Computed values

K<sub>2</sub>AcLaS<sub>4</sub> [P2/m] was studied in hybrid DFT (HSE06), where its computed band-gap energy equals 3.63 eV.